In₄Al₃Sb₇ (R3m, no. 160) was studied in PBEsol, where its atomic volume equals 32.3 Å³/atom.